Simulation summary

crystal & symmetry & case & functional & remark & result \\
\hline
CoAl & Pm3̄m, cubic & in tension along [221], other stresses relaxed & DFT-r2SCAN & run without spin, though a magnetic state lies lower at the highest stress & lowest phonon frequency (over a small supercell's wavevectors without the translations, negative if imaginary, at 12.5% tensile strain) 4.42 THz; lowest phonon frequency (over a small supercell's wavevectors without the translations, negative if imaginary, at 15% tensile strain) 3.81 THz \\
RuTi & Pm-3m & C trapped at a vacancy of Ti, C next to 4 Ru and 1 Ti & DFT-r2SCAN & not checked against measurements & binding energy of interstitial C to the vacancy (positive if they attract, without zero-point energy) 0.39 eV; binding energy of interstitial C to the vacancy (positive if they attract, with zero-point energy) 0.43 eV \\
organosilicate glass (SiCOH) with CH3/Si = 1 (Si₂₂C₂₂O₃₃H₆₆ model) & - & reaction Si-CH3 + HBr → Si-Br + CH4 of one molecule with one Si-CH3 bond, at one 1.84 Å bond picked as typical, with the attacked Si bonded to 3 O and 1 C, and the leaving C to 3 H and 1 Si at angles of 109°, 112° and 112° to the bond & rev-vdW-DF2 on r2SCAN+rVV10 geometries & not checked against measurements; the glass is a bond-switching model & energy of the molecule beside the bond before it reacts (relative to the free gas and the empty glass) -0.50 eV \\
hydroxylated monoclinic ZrO₂(1̄11), with 4.5 bridging OH per nm² & - & reaction O-Zr(NEt2)3* + H2O → O-Zr(NEt2)2(OH)* + HNEt2 (co-reactant's ligand exchange; following O-H* + Zr(NEt2)4 → O-Zr(NEt2)3* + HNEt2; the grafted Zr is bonded to two O of the surface), 1.33 nm² cell & r2SCAN+rVV10 & not checked against measurements; other bonds change too & reaction energy (from the separated reactants to the separated products) -1.01 eV; reaction energy (from the separated reactants to the adsorbed products, before desorption) -0.96 eV \\
CCHCH₂O(ads) → CCHCHO(ads) + H(ads) on the Pt(111) surface & - & - & rev-vdW-DF2 & not checked against measurements & reaction energy (each species adsorbed separately) -0.59 eV \\
(101)-oriented alpha-cristobalite SiO₂ with a silanol number of 4.9 OH/nm2 (all single silanols) & - & reaction O-W(NtBu)2(NMe2)* + NH2 → O-W(NtBu)2(NMeCH2)* + NH3 (hydrogen abstraction by a radical; following O-H* + W(NtBu)2(NMe2)2 → O-W(NtBu)2(NMe2)* + HNMe2; the grafted W is bonded to one O of the surface), 1.63 nm² cell & HSE06-D3(BJ)//r2SCAN+rVV10 & - & calculated gap of the thin slab with its surface states (before the step) 5.08 eV; highest occupied level of the slab (before the step, relative to vacuum) -6.15 eV; lowest unoccupied level of the slab (before the step, relative to vacuum) -1.07 eV; calculated gap of the thin slab with its surface states (at the transition state) 2.64 eV; calculated gap of the thin slab with its surface states (after the step, with any gaseous product gone) 2.20 eV; highest occupied level of the slab (after the step, with any gaseous product gone, relative to vacuum) -4.53 eV \\
atomic N adsorbed on bare α-Al₂O₃(11̄02) & - & coverage 0.82 per nm² & ωB97M-V//r2SCAN+rVV10 & not checked against measurements & adsorption energy (negative if bound) -0.78 eV; adsorption energy (against half a free N2 molecule) 4.23 eV \\
gaseous Ge(NHMe)(NEtMe) & - & name: (ethylmethylamido)(methylamido)germanium & G0W0@ωB97X-D3(BJ)//ωB97X-D3(BJ) & - & binding energy of occupied level 7 (counted from the highest, with levels of like energy grouped) 13.5 eV; binding energy of occupied level 8 (counted from the highest, with levels of like energy grouped) 13.9 eV; binding energy of occupied level 9 (counted from the highest, with levels of like energy grouped) 14.8 eV; binding energy of occupied level 10 (counted from the highest, with levels of like energy grouped) 14.8 eV; binding energy of occupied level 11 (counted from the highest, with levels of like energy grouped) 15.6 eV; binding energy of occupied level 12 (counted from the highest, with levels of like energy grouped) 16.5 eV \\
reaction Co(iPr-amd)2* + H* → Co(iPr-amd)* + HiPr-amd* on Co/Si-terminated CoSi(100) precovered with 10.2 H per nm² & - & 1.56 nm² cell, HiPr-amd: N,N'-diisopropylacetamidine, iPr-amd: N,N'-diisopropylacetamidinate & RPBE//rev-vdW-DF2 & close to its periodic image, so may depend on the cell's size; the barrier may be far too high, as the path may not begin at the reactant's lowest pose & activation barrier from the separately adsorbed reactants 1.39 eV \\
Au & Fm-3m & Be on Au's site at the intrinsic stacking fault on (111) & RPBE on rescaled r2SCAN geometries (VASP) & not checked against measurements; a lower structure may be missing & segregation energy (on the site nearest the fault plane, negative if bound) 0.001 eV; segregation energy (on the lowest site near the fault, negative if bound) -0.006 eV \\
clean TiN(100) surface & - & ordered monolayer of the thiol C12H23F3S (R-SH → RS* + ½ H2, R = 12,12,12-trifluorododecyl) & BEEF-vdW on rev-vdW-DF2 geometries & not checked against measurements; a small difference, which magnifies errors & reaction energy per added molecule (on going from 3.20 to 3.74 per nm², negative if favourable) 0.5 eV; reaction energy per added molecule (on going from 3.74 to 4.48 per nm², negative if favourable) -3.0 eV \\
C2H2 adsorbed on Al/Ir-terminated IrAl(110) precovered with 15.6 Al per nm² & - & 1.02 nm² cell & r2SCAN+rVV10//rev-vdW-DF2 & the same calculation in rev-vdW-DF2 missed its lab check on clean surfaces & adsorption energy (negative if bound) -2.49 eV; change in adsorption energy from the clean surface (positive if weaker) 0.61 eV \\